{"formula": "cluster of 3 Mg atoms on α-cristobalite SiO2(101) terminated by 2.4 OSi(CH3)3 and 2.4 OH groups per square nanometer", "case": "lowest in energy among the flat-lying isomers", "xc": "r2SCAN+rVV10", "remark": "the flat form isn't level", "d_min(Mg-Mg) in the cluster [Å]": 3.22, "shortest distance to a surface H atom [Å]": 3.26, "Bader net charge on the supported cluster (positive = electron-deficient) [e]": 0.13, "sum of the Hirshfeld spin moments of the cluster atoms [μ_B]": 0.0, "E_adh (vs. isolated cluster at its as-adsorbed geometry, positive if bound) [eV]": 0.30}
{"formula": "(111) surface of germanium with every outermost atom terminated by a single hydrogen atom", "case": "etch step (*Ge)Ge(OH)3 + HF(g) → *GeH + GeF(OH)3(g) (HF breaking the last Ge-Ge back bond; once the site has reacted with 2 H2O), cell area 1.25 nm²", "xc": "r2SCAN+rVV10", "Ge-F distance at the transition state (a bond that the reaction forms) [Å]": 2.19, "Ge-H distance at the transition state (a bond that the reaction forms) [Å]": 1.84, "scissile F–H bond length in the transition structure [Å]": 1.33, "TS bond distance of the Ge–Ge bond cleaved in the reaction [Å]": 2.92, "lower-bound value of the transition structure's imaginary frequency [cm⁻¹]": 1099}
{"formula": "monoclinic ZrO2", "sg": "P21/c", "case": "Al on Zr's site next to La on Zr's site, charge -1, spin 1/2, about C1 symmetry, nucleus: Zr with 7 O at 2.02 to 2.34 Å, 3.62 Å from the atom with the most spin", "xc": "r2SCAN on HSE06 geometries", "remark": "this charge is never the stable one", "⁹¹Zr quadrupole coupling constant CQ [MHz]": -28.4, "Voronoi atomic spin population ρ [electrons]": -0.002}
{"formula": "zinc-blende Si0.5Ge0.5", "case": "Y substitutional on Si, an ordered alloy, charge 0, spin 1/2, about Cs symmetry, nucleus: Si with 4 Ge at 2.39 to 2.42 Å and 1 Y at 3.33 Å, 2.39 Å from the atom with the most spin", "xc": "DD-PBE0 on HSE06 geometries", "remark": "sensitive to the k-mesh", "Voronoi atomic spin population ρ [electrons]": 0.017}
{"formula": "the aqueous oxidation of the Si-Ge bond of SiH2-Ge on an edge of a ten-atom cage cut from silicon and capped with H, as on a (100) face, with Si elsewhere (a cluster model of SiGe) by H2O2", "case": "3 further explicit waters, etchant at 1 mol/L, multistep oxidation", "xc": "LC-ωPBE-D3(BJ)/SMD//B3LYP-D4", "remark": "this method missed its lab check; the change with temperature is unreliable; ωB97M-V's barriers for Ge and SiGe are far above those from measured etch rates", "base-10 logarithm of the per-bond Eyring rate in s⁻¹ at 80 °C and an etchant concentration of 1 mol L⁻¹": -8.1}
{"formula": "free-standing α-Al2O3(0001) slab (corundum, R-3c) with 7 cation layers", "case": "indexed with a 4.8 × 4.8 × 13.0 Å unit cell, 2×2 lateral cell, unpassivated faces, 2 Ca at Al sites plus 1 vacant O site per 78 Å² cell, dopants in the next-to-outermost cation layer", "xc": "r2SCAN+rVV10", "remark": "this method missed its lab check; includes a lasting rearrangement of the host with the dopants in the middle", "E_seg of Ca from mid-film, negative = favorable [eV per Ca]": -0.796}
{"formula": "the reaction CH2CHNH2* → CHCHNH2* + H* on Al-terminated Ni2Al3(10-11)", "xc": "harmonic transition-state theory on RPBE//rev-vdW-DF2", "remark": "a much lower path may exist", "decadic logarithm of the forward rate coefficient in s⁻¹ at 200 °C": -1.1, "decadic logarithm of the forward rate coefficient in s⁻¹ at 300 °C": 1.5, "decadic logarithm of the forward rate coefficient in s⁻¹ at 400 °C": 3.3, "log10 kb (s⁻¹ per site, unit coverages) at 300 °C": 3.1, "log10 of the fraction of gas-phase collisions with the surface that lead to reaction at 300 °C": -3.9}
{"formula": "gallium nitride (GaN)", "case": "Al substitutional on Ga next to a native N interstitial, Cs geometry, charge q = +1", "xc": "HSE06 at r2SCAN's lattice", "N–N bond length at the defect [Å]": 1.258, "average distance between the defect Al atom and 4 neighboring N atoms [Å]": 1.871}
{"formula": "zinc oxide (ZnO)", "case": "C substitutional on O, spin magnetic moments of 3 and 2 μB in charge states +1 and 0, respectively", "xc": "DD-r2SCAN", "remark": "one charge is never the lowest (negative U)", "mass-weighted displacement ΔQ between charge states +1 and 0 [amu^½ Å]": 3.40, "largest atom displacement on changing charge state, +1/0 [Å]": 0.19}
{"formula": "amorphous In-Ga-Zn-O (In:Ga:Zn = 4:1:1)", "case": "In atom (bonded to 6 O at 2.10 to 2.37 Å), no defects, quench #6", "xc": "DFT (r2SCAN)", "remark": "such values missed their lab check, which had only other elements; a learned potential made the glass", "nuclear quadrupole interaction constant C_Q(¹¹⁵In) [MHz]": 211, "EFG asymmetry parameter η": 0.32}
{"formula": "S adsorbed on clean Si(100)-p(2×2) with tilted dimers, 6.8 atoms/nm²", "case": "removal of one surface atom as Si(g), 1.18 nm² supercell", "xc": "r2SCAN+rVV10", "remark": "not checked against measurements; a rebuilt layer, which a real surface needn't reach; an upper bound", "E_removal (easiest site found, any ligands from the surface) [eV]": 6.00}
{"formula": "interstitial O near the interface of monoclinic HfO2(001) on amorphous SiO2", "case": "2.2 Å into the monoclinic HfO2 from interface 1, bonded to 2 Hf + 1 O at charge +2, bonded to 2 Hf + 1 Si at charge -2, Fermi level at the VBM of monoclinic HfO2, against O2 molecules", "xc": "DFT (r2SCAN)", "remark": "one site in one model; its depth differs with its charge; not checked against measurements", "E^f (q = +1) [eV]": 0.10}
{"formula": "monolayer phosphorene (free-standing) containing Pt_P", "xc": "hybrid DFT (HSE06)", "remark": "depends on the cell's size; the same atoms are lower as another defect; a hybrid suits the metal reservoir poorly; not checked against measurements", "formation energy when neutral (from fcc Pt and black P) [eV]": 0.64, "neutral formation energy with μ_P from the monolayer itself and the rest from the elements [eV]": 0.65}
{"formula": "zinc-blende GaP", "sg": "F-43m", "case": "Cr on Ga's site, charge -1, 4 unpaired electrons", "xc": "hybrid DFT (HSE06)", "remark": "rough, as its electronic state depends on the k-points", "on-site force constant of Cr along the softest direction [eV/Å²]": 8.7, "intermediate principal value of the onsite force-constant tensor Φii of the chromium atom [eV/Å²]": 10.3, "on-site spring constant k_max of chromium in the direction of greatest stiffness [eV/Å²]": 10.3}
{"formula": "Ta", "sg": "Im-3m", "case": "Cu on Ta's site at the 1/2⟨111⟩ 71° mixed dislocation, Burgers vector 1/2⟨111⟩, line along ⟨111⟩, glide plane (110), one defect per 8.5 Å of line", "xc": "DFT (PBEsol)", "nearest-neighbor distance of Cu in the bulk [Å]": 2.82, "Lowdin charge of Cu, bulk [e]": 0.68}
{"formula": "titanium aluminum carbide (Ti2AlC)", "sg": "P63/mmc", "case": "vacancy-mediated Na diffusion, replacing aluminum, with an aluminum-site vacancy as its partner", "xc": "RPBE on r2SCAN geometries", "remark": "the same calculation in r2SCAN missed its lab check; a structure wasn't relaxed in its final electronic state", "activation energy of diffusion at a fixed vacancy concentration [eV]": 0.70}
{"formula": "excess In atom in non-crystalline Ta75Si25", "case": "relaxation started from the biggest holes in the network, averaged over sites", "xc": "DFT (r2SCAN)", "remark": "a learned potential made the glass", "QB(In) at the TS of the lowest-Ea hop [e]": -0.43, "volume enclosed by the zero-flux surfaces around In at the lowest-barrier hop's saddle point [Å^3]": 18.6, "magnetic moment of In at the saddle point of the jump with the lowest migration barrier [μ_B]": 0, "NN distance of In (saddle point, lowest-barrier hop) [Å]": 2.55}
{"formula": "amorphous indium-zinc oxide (1:2 In:Zn)", "case": "Zn atom (bonded to 4 O; 3.16 Å from the defect) at two interstitial H from a split H2 (charge 0; as one H on metal and a hydroxyl; the metals nearest to either H are Zn at 1.6 Å, Zn at 2.4 Å, Zn at 2.4 Å, Zn at 2.5 Å and In at 2.6 Å)", "xc": "HSE06 on r2SCAN geometries", "remark": "such values missed their lab check; a learned potential made the glass", "⁶⁷Zn quadrupolar coupling constant C_Q [MHz]": -18.0}
{"formula": "adsorbate-free β-Si3N4(0001)", "case": "surface Si atom (bonded to 3 N, and to C of the adsorbate; 0.2 Å below the adsorbate-free surface's top heavy atom) beside intact adsorbed AlMe2(OiPr), adsorbed at a surface density of 0.67 × 10¹⁴ per cm²", "xc": "r2SCAN ΔSCF on r2SCAN+rVV10 geometries", "remark": "its lab check passed, but had no case like this; the surface is metastable, as it has a lower form; at best metastable, as a reacted form is lower", "Si 2p3/2 BE (vs. E_vac of the adsorbate-free surface, one-point calibration to experiment) [eV]": 106.45, "silicon 2p3/2 core-electron binding energy shift (ΔCEBE) from the same level in the substrate [eV]": -0.36, "initial-state term of ΔEB(Si 2p3/2) relative to the substrate line [eV]": -0.38, "final-state contribution to the Si 2p3/2 core-level shift relative to the substrate peak [eV]": 0.02}
{"formula": "P GB diffusion in fcc Rh (along the Σ7 (321)[-111] symmetric tilt GB)", "xc": "RPBE", "remark": "the same calculation in r2SCAN missed its lab check", "vacancy-mediated migration barrier of substitutional P on Rh sites along [-111], as an P–vacancy pair [eV]": 0.92, "vacancy-mediated migration barrier of substitutional P on Rh sites along [1-45], as an P–vacancy pair [eV]": 1.41, "diffusion barrier of the P interstitial or interstitialcy along [-111] [eV]": 1.61, "diffusion barrier of the P interstitial or interstitialcy along [1-45] [eV]": 1.84}
{"formula": "2H-MoS2", "sg": "P63/mmc", "case": "C on S's site next to F on S's site, 2H polytype, at the measured lattice, charge -1, Cs symmetry, local vibrational mode: the 2nd highest of 4", "xc": "DFT (r2SCAN)", "ω_harm [cm⁻¹]": 649, "harmonic vibrational wavenumber after ¹²C → ¹³C isotopic substitution of the defect's C [cm⁻¹]": 625}
{"formula": "indium phosphide (InP)", "case": "Bi substitutional on In, charge 0, atom: P with 3 In at 2.54 to 2.55 Å and 1 Bi at 2.75 Å, 2.7 Å from the defect", "xc": "HSE06 ΔSCF on r2SCAN geometries", "remark": "such values missed their lab check, which had only other elements; one k-point can split like atoms by about 0.3 eV", "P 2p core-electron binding energy shift (ΔCEBE) relative to the pristine lattice [eV]": -0.30}
{"formula": "amorphous indium-zinc oxide (1:5 In:Zn)", "case": "In atom (bonded to 6 O; to 5 O without the defect; 3.50 Å from the defect) at interstitial H (charge -1; as a hydroxyl; nearest metals Zn at 2.4 Å, Zn at 2.6 Å, Zn at 2.7 Å, Zn at 2.9 Å and Zn at 3.0 Å)", "xc": "HSE06 on r2SCAN geometries", "remark": "such values missed their lab check, which had only other elements; a learned potential made the glass; it may ionize in a larger cell; metals trap two of the electrons, and in HSE06 such forms are almost never as stable as charge +1; the sign means little, as η is near 1", "nuclear quadrupole interaction constant C_Q(¹¹⁵In) [MHz]": 206}
{"formula": "amorphous In-Ga-Zn-O (In:Ga:Zn = 2:1:3)", "case": "O atom (bonded to 2 In and 2 Zn at 1.95 to 2.25 Å), no defects, quench #4", "xc": "HSE06 on r2SCAN geometries", "remark": "such values missed their lab check; a learned potential made the glass", "¹⁷O quadrupolar coupling constant C_Q [MHz]": 1.68}
{"formula": "hydroxylated m-HfO2(001) (7.6 μ-OH per nm²)", "case": "band of the O-H stretch of hydrogen-bonded OH bonded to two Hf (the highest in wavenumber of 3 such; one mode per cell) at the reacting site before the step O-H* + (O)2HfCl2* → (O)3HfCl* + HCl (earlier: HfCl4 binds at O-H and loses Cl as HCl, then the grafted group loses Cl as HCl to another O-H; one surface proton had also moved), 1.1 nm² surface cell", "xc": "rev-vdW-DF2", "remark": "such values missed their lab check in r2SCAN+rVV10", "harmonic vibrational wavenumber ν̃ [cm⁻¹]": 3167}
{"formula": "hydroxylated bixbyite In2O3(111), with 3.4 bridging OH per nm²", "case": "reaction O-In(NMe2)2* + H2O → O-In(NMe2)(OH)* + HNMe2 (co-reactant's ligand exchange; following O-H* + In(NMe2)3 → O-In(NMe2)2* + HNMe2; the grafted In is bonded to two O of the surface), 1.78 nm² cell", "xc": "rev-vdW-DF2//r2SCAN+rVV10", "remark": "r2SCAN+rVV10 missed its lab check on barriers; a higher saddle may lie on the way; the barrier may be largely the molecule's release from another site", "surface reaction barrier from the adsorbed reactant, E_act [eV]": 0.63, "relative energy of the transition state (zero = separated reactants) [eV]": -0.50, "backward barrier from the adsorbed products [eV]": 0.28, "max(Ej − Ei) over all states i and later states j of the reaction path, including the desorbed state [eV]": 1.08}
{"formula": "ordered Hf0.5Zr0.5O2", "sg": "Pc", "case": "F substitutional on O next to a Si substitutional on Hf, polar orthorhombic phase, Hf and Zr in alternate (001) planes, charge 0, spin 1/2, on the O site with 2 Hf and 1 Zr at a mean 2.11 Å, about C1 symmetry, nucleus: Si with 3 O at 1.68 to 1.72 Å, part of the defect and with the most spin", "xc": "hybrid DFT (HSE06)", "remark": "this charge is never the stable one; the isotropic part lacks core polarization", "²⁹Si HFC Axx (principal value of smallest magnitude) [MHz]": -1588, "²⁹Si hyperfine parameter A2 (principal values ordered by magnitude) [MHz]": -1591, "largest-magnitude principal value of the ²⁹Si hyperfine tensor [MHz]": -1764}
{"formula": "gaseous SiCl3(acac)", "case": "name: (acetylacetonato)trichlorosilane", "xc": "binary-encounter-Bethe (BEB) theory on G0W0 levels//ωB97X-D3(BJ)", "remark": "not checked against measurements", "total electron-impact ionization cross section Q_ion(12 eV) [Å²]": 0.817, "total electron-impact ionization cross section Q_ion(15 eV) [Å²]": 3.77, "total electron-impact ionization cross section Q_ion(20 eV) [Å²]": 9.92, "total electron-impact ionization cross section Q_ion(30 eV) [Å²]": 18.9, "total electron-impact ionization cross section Q_ion(50 eV) [Å²]": 26.5, "total electron-impact ionization cross section Q_ion(70 eV) [Å²]": 28.1}
{"formula": "P-4m2 phase of Si3Ge with antimony substituted for 1.04% of its silicon atoms (3.8×10²⁰ dopants per cm³)", "case": "ordered alloy host, neutral dopants in a periodic supercell, site with 2 Si and 2 Ge neighbors, lattice fixed at undoped r2SCAN values, C2v site, without spin-orbit coupling", "xc": "LAK on r2SCAN geometries", "remark": "the same calculation in HSE06 missed its lab check; another form is close in energy, and other methods may prefer it; the sampled k-points may miss some valleys", "electron optical mass in the jellium-doped pure host at equal carrier density [mₑ]": 0.440, "unscreened plasma energy Ep of the undoped host with an equal conduction-electron density on a uniform positive background [eV]": 1.09}
{"formula": "bilayer of BiTeCl (Te-Bi-Cl from the bottom) on BiTeCl (Cl-Bi-Te from the bottom) with its upper layer shifted 1/6 of the cell's long diagonal from AcB BcA stacking", "case": "sites lettered from the bottom, anions in capitals, AcB CaB is at 1/3", "xc": "r2SCAN+rVV10", "remark": "not checked against measurements", "energy relative to AcB CaB stacking [meV per unit cell]": 63.80, "d_int (distance between the layers' facing atomic planes) [Å]": 3.813, "potential step (top vacuum minus bottom vacuum) [mV]": -4.3}
{"formula": "nitrogen vacancy near the Al2O3/Al0.25Ga0.75N(0001) interface", "case": "0.9 Å inside Al0.25Ga0.75N from its N-polar (000-1) interface with Al2O3 (interface 2), bonded to 1 Al and 3 Ga", "xc": "TASK", "remark": "one site in one model; one charge is only metastable; the same calculation in HSE06 missed its lab check", "Fermi level position above the Al0.25Ga0.75N VBM where the stable charge state changes between 0 and -1 [eV]": 3.73}
{"formula": "an extra Bi atom in amorphous Pd80Si20", "case": "relaxed from the largest voids, mean over sites", "xc": "RPBE on r2SCAN geometries", "remark": "not checked against measurements; a learned potential made the glass", "formation energy in the Bi-rich limit (bulk Bi reference) [eV]": 0.12, "solution energy at the easiest hop's saddle against bulk Bi [eV]": 0.93}